| compound | symmetry | system | theory | directionally averaged lattice contribution to the thermal conductivity at 300 K (MLFF + BTE) [W m⁻¹ K⁻¹] | MLIP-BTE lattice thermal conductivity κ_L in the best-conducting direction at 300 K [W m⁻¹ K⁻¹] | min. principal κ_L (300 K, BTE, MLIP) [W m⁻¹ K⁻¹] | ratio of κ_L along the most conductive direction to that along the least conductive at 300 K (Boltzmann transport, ML interatomic potential) | average isotopically pure lattice thermal conductivity at 300 K (BTE, machine-learning potential) [W m⁻¹ K⁻¹] | mean ratio of phonon linewidth to phonon frequency at 300 K from the Boltzmann equation with MLIP force constants [%] |
|---|---|---|---|---|---|---|---|---|---|
| LaAlTeO6 | P-6c2 | temperature: 300 | Boltzmann equation in PET-MAD, on a structure that the potential relaxed and DFT didn't | 9.63 | 9.78 | 9.31 | 1.05 | 9.69 | 1.01 |
| GdBO3 | C2/c, No. 15 | temperature: 300 | Boltzmann equation in PET-OMat, on a structure that the potential relaxed and DFT didn't | 4.98 | 5.72 | 4.49 | 1.28 | 5.03 | 2.05 |
| CsCaP | P4/nmm, No. 129 | temperature: 300 | Boltzmann equation in PET-MAD, on a structure that the potential relaxed and DFT didn't | 2.44 | 3.14 | 1.03 | 3.04 | 2.46 | 2.10 |
| Sm7Ir3O18 | P2_1/c, No. 14 | temperature: 300 | Boltzmann equation in PET-OMat, on a structure that the potential relaxed and DFT didn't | 1.49 | 1.70 | 1.18 | 1.45 | 1.50 | 3.35 |